crystal & space group & functional & calculated E_gap [eV] \\
\hline
ZnAt2 & I-42d & DFT-HSE06 & 2.8 \\